Calculated properties

formula	symmetry	case	theory	Bader charge of the Ru atom in charge state +3 [e]	Bader charge of the Ru atom in charge state +2 [e]	Bader charge of the Ru atom in charge state -2 [e]
orthorhombic Sb2Se3	Pnma	interstitial Ru	r²SCAN+rVV10	0.42	0.31	-0.06